Within transition-state theory on HSE06-D3(BJ)//r2SCAN+rVV10, the reaction Mo(cht)(CO)3 → Mo(cht)(CO)2* + CO (Mo(cht)(CO)3 = tricarbonyl(cycloheptatriene)molybdenum) at a full inhibitor layer of acetylacetone (enol) (bound by Hacac + NH2* → C5H7O2* + NH3; 3.4 per nm²) on non-crystalline Si3N4 with 4.3 surface NH2 and 4.3 surface NH per square nanometer (10 Pa gas pressure, 1.16 nm² cell) (remark: not checked against measurements; from a constrained structure, not a true saddle; its edge-sharing tetrahedra may be unusually reactive; one patch of a glass that a learned potential made; the final products' energy is unknown; the slab has a lower form; with estimated vibrations) is found to have a log10 of the net rate per site in s⁻¹ at 150 °C, ignoring competing reactions of -70.6, a log10 of the net rate per site in s⁻¹ at 250 °C, ignoring competing reactions of -57.4 and a log10 of the net rate per site in s⁻¹ at 350 °C, ignoring competing reactions of -48.5.
Within transition-state theory on rev-vdW-DF2//r2SCAN+rVV10, the reaction [C4H9S]* + Ru(C6H6)(chd) → [C4H9S]Ru(C6H6)* + chd (Ru(C6H6)(chd) = (benzene)(1,3-cyclohexadiene)ruthenium) at a full inhibitor layer of butanethiol (bound by BuSH → C4H9S* + ½ H2; 5.7 per nm²), less one molecule per cell, on bare Ru(0001) (1.57 nm² cell, gas at 10 Pa) (remark: not checked against measurements; from a constrained structure, not a true saddle; the final products' energy is unknown; with estimated vibrations) is found to have a log10 of the net rate per site in s⁻¹ at 150 °C, ignoring competing reactions of -42.3, a log10 of the net rate per site in s⁻¹ at 250 °C, ignoring competing reactions of -34.5 and a log10 of the net rate per site in s⁻¹ at 350 °C, ignoring competing reactions of -29.1.
Within transition-state theory on optB88-vdW//r2SCAN+rVV10, the reaction TiCl4 → TiCl3* + Cl* on Co(0001) (clean surface) (10 Pa gas pressure, 0.84 nm² cell) (remark: r2SCAN+rVV10 missed its lab check on sticking probabilities; the product can fall back, so it assumes a further step that takes 1 s) is found to have a log10 of the net rate per site in s⁻¹ at 150 °C, ignoring competing reactions of 0.7, a log10 of the net rate per site in s⁻¹ at 250 °C, ignoring competing reactions of 0.7, a log10 of the net rate per site in s⁻¹ at 350 °C, ignoring competing reactions of 0.7 and a log10 of the net rate per site in s⁻¹ at 450 °C, ignoring competing reactions of 0.6.
The reaction Mo(CO)6 → Mo(CO)5* + CO at a full inhibitor layer of butylphosphonic acid (bound by BuPO3H2 + OH* → PC4H10O3* + H2O; 3.4 per nm²), less one molecule per cell, on amorphous SiO2 with 4.1 OH per nm² (1.45 nm² cell, gas at 10 Pa) was studied in transition-state theory on ωB97M-V//r2SCAN+rVV10 (remark: not checked against measurements; from a constrained structure, not a true saddle; one patch of a glass that a learned potential made; the slab has a lower form; with estimated vibrations), where its log10 of the net rate per site in s⁻¹ at 150 °C, ignoring competing reactions equals -14.4, its log10 of the net rate per site in s⁻¹ at 250 °C, ignoring competing reactions equals -11.8 and its log10 of the net rate per site in s⁻¹ at 350 °C, ignoring competing reactions equals -9.9.
The reaction N-H* + Hf(OtBu)4 → N-Hf(OtBu)3* + tBuOH (Hf(OtBu)4 = tetrakis(tert-butoxo)hafnium) on AlN(0001) with 3/4 ML NH2 and 1/4 ML NH3 on the top-layer Al atoms (10 Pa gas pressure, 1.00 nm² cell) was studied in transition-state theory on HSE06-D3(BJ)//r2SCAN+rVV10 (remark: r2SCAN+rVV10 missed its lab check on sticking probabilities; crowded by its periodic images; the polar slab has an unscreened field), where its log10 of the net rate per site in s⁻¹ at 150 °C, ignoring competing reactions equals -7.9, its log10 of the net rate per site in s⁻¹ at 250 °C, ignoring competing reactions equals -7.8, its log10 of the net rate per site in s⁻¹ at 350 °C, ignoring competing reactions equals -7.8 and its log10 of the net rate per site in s⁻¹ at 450 °C, ignoring competing reactions equals -7.7.
The reaction Hf(MeCp)2Me(OMe) → Hf(MeCp)2(OMe)* + Me* (Hf(MeCp)2Me(OMe) = methoxo(methyl)bis(methylcyclopentadienyl)hafnium) on bare cubic TaN(100), distorted (10 Pa gas pressure, 1.54 nm² cell) was studied in transition-state theory on rev-vdW-DF2//r2SCAN+rVV10 (remark: this method missed its lab check on sticking probabilities; a structure isn't fully relaxed; its electronic state is in doubt; no saddle was found; the ideal slab's distortion is peculiar to this cell; the product can fall back, so it assumes a further step that takes 1 s), where its log10 of the net rate per site in s⁻¹ at 150 °C, ignoring competing reactions equals 4.1, its log10 of the net rate per site in s⁻¹ at 250 °C, ignoring competing reactions equals 2.2, its log10 of the net rate per site in s⁻¹ at 350 °C, ignoring competing reactions equals -1.0 and its log10 of the net rate per site in s⁻¹ at 450 °C, ignoring competing reactions equals -3.3.
Within transition-state theory on optB88-vdW//r2SCAN+rVV10, the reaction C3H9OSi* + H* → C3H10OSi at a full inhibitor layer of (dimethylamino)trimethylsilane (bound by SiMe3(NMe2) + H* → SiC3H9* + C2H7N; 2.5 per nm²) on NH2/OH/NH-terminated amorphous Si2N2O (1.7, 3.4 and 3.4 groups/nm², respectively) (supercell area of 1.18 nm²) (remark: r2SCAN+rVV10 missed its lab check on layers' densities and losses; an upper limit; from a constrained structure, not a true saddle; its edge-sharing tetrahedra may be unusually reactive; one patch of a glass that a learned potential made; the loss may only thin the layer; the slab has a lower form; with estimated vibrations) is found to have a log10 of the net rate per site in s⁻¹ at 150 °C, ignoring competing reactions of -28.4, a log10 of the net rate per site in s⁻¹ at 250 °C, ignoring competing reactions of -20.4, a log10 of the net rate per site in s⁻¹ at 350 °C, ignoring competing reactions of -15.0 and a log10 of the net rate per site in s⁻¹ at 450 °C, ignoring competing reactions of -11.0.
Within transition-state theory on HSE06-D3(BJ)//r2SCAN+rVV10, the reaction OH* + benzotriazole → C6H4N3* + H2O on amorphous Al2O3 with 7.2 OH per nm² (1.11 nm² cell, gas at 10 Pa) (remark: r2SCAN+rVV10 missed its lab check on sticking probabilities; a higher saddle may lie on the way; includes a surface proton's move; one patch of a glass that a learned potential made; other bonds change too; the slab has a lower form) is found to have a log10 of the net rate per site in s⁻¹ at 150 °C, ignoring competing reactions of 3.7, a log10 of the net rate per site in s⁻¹ at 250 °C, ignoring competing reactions of 4.3, a log10 of the net rate per site in s⁻¹ at 350 °C, ignoring competing reactions of 4.3 and a log10 of the net rate per site in s⁻¹ at 450 °C, ignoring competing reactions of 4.1.
The reaction [C4H9S]* + HfCl4 → Cl* + [C4H9S]HfCl3 at a full inhibitor layer of butanethiol (bound by BuSH + OH* → C4H9S* + H2O; 5.7 per nm²), less one molecule per cell, on OH-terminated wz-CoO(0001), 5.7 bridge-bonded OH per nm², a model for cobalt's native oxide (10 Pa gas pressure, 1.40 nm² cell) was studied in transition-state theory on rev-vdW-DF2//r2SCAN+rVV10 (remark: not checked against measurements; from a constrained structure, not a true saddle; the constraint may raise the top; the products lie above the transition state; this method nearly closes the oxide's gap; with estimated vibrations), where its log10 of the net rate per site in s⁻¹ at 150 °C, ignoring competing reactions equals -9.9, its log10 of the net rate per site in s⁻¹ at 250 °C, ignoring competing reactions equals -8.0 and its log10 of the net rate per site in s⁻¹ at 350 °C, ignoring competing reactions equals -6.6.
Within transition-state theory on optB88-vdW//r2SCAN+rVV10, the reaction O-H* + Ru(tmm)(CO)3 → O-Ru(CO)3(tmm·H)* (Ru(tmm)(CO)3 = tricarbonyl(trimethylenemethane)ruthenium) at a full inhibitor layer of (dimethylamino)trimethylsilane (bound by SiMe3(NMe2) + H* → SiC3H9* + C2H7N; 2.5 per nm²) on amorphous HfO2 with 6.7×10¹⁴ OH/cm² (10 Pa gas pressure, 1.19 nm² cell) (remark: not checked against measurements; from a constrained structure, not a true saddle; one patch of a glass that a learned potential made; the product can fall back, so it assumes a further step that takes 1 s; with estimated vibrations) is found to have a log10 of the net rate per site in s⁻¹ at 150 °C, ignoring competing reactions of -19.6, a log10 of the net rate per site in s⁻¹ at 250 °C, ignoring competing reactions of -18.6 and a log10 of the net rate per site in s⁻¹ at 350 °C, ignoring competing reactions of -18.0.
Within transition-state theory on optB88-vdW//r2SCAN+rVV10, the reaction C6H11O* + H* → C6H12O at a full inhibitor layer of 3-hexyne (bound by hexyne + H* → C6H11*; 3.0 per nm²) on hydroxylated m-ZrO2(-111) with 4.5 bridging OH/nm² (supercell area of 1.33 nm²) (remark: r2SCAN+rVV10 missed its lab check on layers' densities and losses; the loss may only thin the layer) is found to have a log10 of the net rate per site in s⁻¹ at 150 °C, ignoring competing reactions of -7.5, a log10 of the net rate per site in s⁻¹ at 250 °C, ignoring competing reactions of -2.4, a log10 of the net rate per site in s⁻¹ at 350 °C, ignoring competing reactions of 1.0 and a log10 of the net rate per site in s⁻¹ at 450 °C, ignoring competing reactions of 3.5.
The reaction TaCl5 → TaCl4* + Cl* at a full inhibitor layer of butanethiol (bound by BuSH → C4H9* + S* + ½ H2; 2.7 per nm²) on bare W(110) (1.48 nm² cell, gas at 10 Pa) was studied in transition-state theory on r2SCAN+rVV10 (remark: not checked against measurements; from a constrained structure, not a true saddle; other bonds change too; the inhibitors move aside, over an unknown barrier; the product can fall back, so it assumes a further step that takes 1 s; the top may be a constrained point on the way into the layer; with estimated vibrations), where its log10 of the net rate per site in s⁻¹ at 250 °C, ignoring competing reactions equals -3.8, its log10 of the net rate per site in s⁻¹ at 400 °C, ignoring competing reactions equals -6.1 and its log10 of the net rate per site in s⁻¹ at 550 °C, ignoring competing reactions equals -7.5.
Within transition-state theory on rev-vdW-DF2//r2SCAN+rVV10, the reaction [C8H17S]* + Mo(CO)6 → [C8H17S]Mo(CO)5* + CO at a full inhibitor layer of 1-octanethiol (bound by OctSH → C8H17S* + ½ H2; 5.9 per nm²), less one molecule per cell, on Mo(110) (clean surface) (10 Pa gas pressure, 1.54 nm² cell) (remark: not checked against measurements; a structure isn't fully relaxed; from a constrained structure, not a true saddle; the final products' energy is unknown; the reference layer relaxed to a lower form; with estimated vibrations) is found to have a log10 of the net rate per site in s⁻¹ at 150 °C, ignoring competing reactions of -37.6, a log10 of the net rate per site in s⁻¹ at 250 °C, ignoring competing reactions of -31.1 and a log10 of the net rate per site in s⁻¹ at 350 °C, ignoring competing reactions of -26.7.
The reaction O-H* + MoCl5 → O-MoCl4* + HCl at a full inhibitor layer of butanethiol (bound by BuSH + OH* → C4H9S* + H2O; 3.1 per nm²), less one molecule per cell, on amorphous Ta2O5 with 4.7×10¹⁴ OH/cm² (10 Pa gas pressure, 1.27 nm² cell) was studied in transition-state theory on r2SCAN+rVV10 (remark: not checked against measurements; from a constrained structure, not a true saddle; one patch of a glass that a learned potential made; the products lie above the transition state; the slab has a lower form; with estimated vibrations), where its log10 of the net rate per site in s⁻¹ at 250 °C, ignoring competing reactions equals 4.1, its log10 of the net rate per site in s⁻¹ at 400 °C, ignoring competing reactions equals 4.1 and its log10 of the net rate per site in s⁻¹ at 550 °C, ignoring competing reactions equals 4.0.
The reaction [C4H7O]* + Ru(EtCp)(dmpd) → dmpd* + [C4H7O]Ru(EtCp)* (Ru(EtCp)(dmpd) = (2,4-dimethylpentadienyl)(ethylcyclopentadienyl)ruthenium) at a full inhibitor layer of butanal (bound by butanal → C4H7O* + ½ H2; 5.6 per nm²), less one molecule per cell, on clean TiN(100) surface (10 Pa gas pressure, 1.78 nm² cell) was studied in transition-state theory on rev-vdW-DF2//r2SCAN+rVV10 (remark: not checked against measurements; a structure isn't fully relaxed; from a constrained structure, not a true saddle; the final products' energy is unknown; with estimated vibrations), where its log10 of the net rate per site in s⁻¹ at 150 °C, ignoring competing reactions equals -55.5, its log10 of the net rate per site in s⁻¹ at 250 °C, ignoring competing reactions equals -45.2 and its log10 of the net rate per site in s⁻¹ at 350 °C, ignoring competing reactions equals -38.1.
The reaction [C4H9S]* + MoCl5 → Cl* + [C4H9S]MoCl4 at a full inhibitor layer of butanethiol (bound by BuSH + OH* → C4H9S* + H2O; 4.1 per nm²), less one molecule per cell, on model native oxide of W: a-WO3, 4.1 OH nm⁻² (10 Pa gas pressure, 1.46 nm² cell) was studied in transition-state theory on rev-vdW-DF2//r2SCAN+rVV10 (remark: not checked against measurements; from a constrained structure, not a true saddle; one patch of a glass that a learned potential made; with estimated vibrations), where its log10 of the net rate per site in s⁻¹ at 250 °C, ignoring competing reactions equals -3.0, its log10 of the net rate per site in s⁻¹ at 400 °C, ignoring competing reactions equals -2.4 and its log10 of the net rate per site in s⁻¹ at 550 °C, ignoring competing reactions equals -2.0.
Within transition-state theory on rev-vdW-DF2//r2SCAN+rVV10, the reaction Ru(tmm)(CO)3 → Ru(tmm)(CO)2* + CO (Ru(tmm)(CO)3 = tricarbonyl(trimethylenemethane)ruthenium) at a full inhibitor layer of (dimethylamino)trimethylsilane (bound by SiMe3(NMe2) + H* → SiC3H9* + C2H7N; 2.7 per nm²), less one molecule per cell, on a-MoO3 with 4.1 OH/nm² (Mo native oxide model) (10 Pa gas pressure, 1.46 nm² cell) (remark: not checked against measurements; a structure isn't fully relaxed; from a constrained structure, not a true saddle; one patch of a glass that a learned potential made; with estimated vibrations) is found to have a log10 of the net rate per site in s⁻¹ at 150 °C, ignoring competing reactions of -14.4, a log10 of the net rate per site in s⁻¹ at 250 °C, ignoring competing reactions of -11.7 and a log10 of the net rate per site in s⁻¹ at 350 °C, ignoring competing reactions of -9.8.
The reaction O-[C3H9Si]* + HfCl4 → O-HfCl3* + [C3H9Si]Cl at a full inhibitor layer of (dimethylamino)trimethylsilane (bound by SiMe3(NMe2) + H* → SiC3H9* + C2H7N; 3.4 per nm²) on amorphous TiO2 with 4.1×10¹⁴ OH/cm² (10 Pa gas pressure, 1.46 nm² cell) was studied in transition-state theory on ωB97M-V//r2SCAN+rVV10 (remark: not checked against measurements; from a constrained structure, not a true saddle; includes a rearrangement of the surface; one patch of a glass that a learned potential made; the top may be a constrained point on the way into the layer; with estimated vibrations), where its log10 of the net rate per site in s⁻¹ at 150 °C, ignoring competing reactions equals -0.2, its log10 of the net rate per site in s⁻¹ at 250 °C, ignoring competing reactions equals -0.3 and its log10 of the net rate per site in s⁻¹ at 350 °C, ignoring competing reactions equals -0.3.